First-principles data

Within ωB97X-D3(BJ), gaseous Y(NH2)(OEt)2⁺ (doublet, cation of: amidodiethoxoyttrium) is found to have a stockholder (Hirshfeld) charge on Y of 1.09 e, a net charge on the amido ligand from Hirshfeld population analysis of 0.30 e, a Hirshfeld charge on each ethoxo ligand of -0.20 e, an Y Hirshfeld spin population of 0.04, a Hirshfeld spin population on the NH2 ligand of 0.95 and a Hirshfeld spin population on each ethoxo ligand of 0. gaseous YCl2(NMe2)⁻ (doublet, anion of: dichloro(dimethylamido)yttrium) was studied in ωB97X-D3(BJ), where its stockholder (Hirshfeld) charge on Y equals 0.19 e, its charge on each chlorine atom by Hirshfeld partitioning equals -0.40 e, its Hirshfeld group charge q(NMe₂) equals -0.39 e, its Y Hirshfeld spin population equals 0.92, its spin population (Hirshfeld) of each chlorine atom equals 0.02 and its integrated spin density on the dimethylamido moiety (Hirshfeld partitioning) equals 0.04.